Calculations on Pt substituting for Au (PtAu) in AuGa [Pnma] (1 in 16) with HSE yield a substitution energy E_sub of -1.34 eV. With r²SCAN, we obtain for neutral interstitial Ru (Ru_i) in K4RuN6O12 [R-3] (46-atom cell) a largest displacement of a host atom of 1.929 Å. Calculations on a slab cut parallel to the (101) plane of Sr2YCu3O6 (about 11 Å thick (on the ordered crystal's own axes)) with vdW-DF-C09 yield a WF of 3.57 eV. With GGA-PBEsol, we obtain for neutral H in an interstitial position (H_i) in trigonal BaSi2 [P-3m1] (27-atom cell) (remark: doubtful) an average DOS within approximately ±0.4 eV of the Fermi level of 0.314 states/eV per atom. With BLYP, we obtain for Cd substituting for Ga (CdGa) in Sc3NiGa2Al3 [P31m] (1 in 6) (remark: doubtful: it includes the strain energy of another functional's geometry) a substitution energy E_sub of 1.09 eV. Calculations on N substituting for C (NC) in RbCuC2 [P42/mmc] (1 in 16) with HSE yield a calculated largest Eg near the Fermi energy of 2.813 eV and a calculated ε(lowest unoccupied) − ε(highest occupied) of 0.000 eV. With GGA-PBEsol, we obtain for the (111) surface of UN2 [Fm-3m] (18.1 Å film) a surface energy per unit area of 1.21 J/m^2. With rVV10, we obtain for Sc2I3 [C2/m] a GH of 11.14 GPa, a modulus of elasticity (Hill average) of 28.26 GPa and a Poisson's ratio (Hill) of 0.269. Calculations on a neutral Zr vacancy (next to 4 Se and 2 Te) in Zr2Ti2Se5Te3 [P1] (36-atom cell) with r²SCAN+D3(BJ) yield an average DOS within approximately ±0.4 eV of the Fermi level of 0.302 states/eV per atom. Calculations on Sb substituting for Ge (SbGe) in Ni2Ge [P63/mmc] (1 in 12) with optB88-vdW (remark: doubtful: it includes the strain energy of another functional's geometry) yield a substitution energy E_sub of 1.01 eV. Calculations on MgTi4InN2(11-20) surface [P-6m2] (4.6 Å film) with HSE (remark: doubtful: it includes the strain energy of another functional's geometry) yield a surface energy per unit area of 1.91 J/m^2. Calculations on Cs substituting for Ba (CsBa) in Ba4O3 [P-43m] (1 in 16) with r²SCAN+D4 yield a substitution energy E_sub of 1.22 eV. Calculations on Sc4Ir2Pt(10-11) surface [R-3m] (7.7 Å film) with GGA-PBEsol yield an average DOS within approximately ±0.2 eV of the Fermi level of 0.767 states/eV per atom. With HSE, we obtain for Sr2PtZn [Amm2] an average DOS within approximately ±0.2 eV of the Fermi level of 0.429 states/eV per atom and an average band velocity magnitude at EF of 6.263 10⁵ m/s. Calculations on Ti substituting for Zr (TiZr) in ZrHg [P4/mmm] (1 in 16) with GGA-PBEsol (remark: doubtful) yield a substitution energy E_sub of 0.39 eV. Calculations on Si substituting for As (SiAs) (site 1 of 4) in Ga2AlAs2Sb [P3m1] (1 in 12) with r²SCAN yield a unit-cell edge length a of 4.090 Å, a lattice parameter c of 20.48 Å, a ⟨dNN⟩ (dopant site, 4-fold coordination) of 2.423 Å and a volume change per atom of -0.616 %. Calculations on HfSiC2 [P-4m2] with HSE yield a calculated largest Eg near the Fermi energy of 0.506 eV and a calculated ε(lowest unoccupied) − ε(highest occupied) of 0.506 eV. Calculations on the (110) surface of Al2AsBi [I-42d] (10.6 Å film) with HSE yield a calculated band gap of 0.98 eV. With DSH, we obtain for Ga substituting for In (GaIn) (site 1 of 3) in β-In2S3 (1 in 16) a calculated largest Eg near the Fermi energy of 2.129 eV and a calculated ε(lowest unoccupied) − ε(highest occupied) of 2.129 eV. Measurements on undoped In2S3 (I41/amd) find a band gap of 1.96 eV. With DFT-LDA, we obtain for YMnRuC2 [I-4m2] an average DOS within approximately ±0.4 eV of the Fermi level of 0.665 states/eV per atom and a highest spin magnetic moment among all atomic sites of 0.000 μB. With GGA-PBEsol, we obtain for the (10-10) surface of Zr3Rh2AuAl3 [P-62m] (6.3 Å film) a WF of 4.00 eV. With r²SCAN, we obtain for the (100) surface of BaNi2Ga2 [I4/mmm] (10.4 Å film) a surface energy per unit area of 0.89 J/m^2. Calculations on Ga substituting for Pd (11-fold site) in Pd2Ge [P31m] (1 in 18) with GGA-PBEsol yield a substitution energy E_sub of 0.60 eV. Calculations on a neutral La vacancy defect (VLa) (next to 12 Cu, 1 La and 3 Zn) in La3Cu8Zn [P3m1] (36-atom cell) with HISS yield an average DOS within approximately ±0.4 eV of the Fermi level of 0.410 states/eV per atom.